r2SCAN run on Ca3Cu4 (space group Cmcm), (010) surface finished: fluorine adsorption energy calculated with the r²SCAN functional = -3.012 eV
r2SCAN+rVV10 run on Y3SiS2 (space group No. 71), (001) facet finished: vacuum work function = 2.4 eV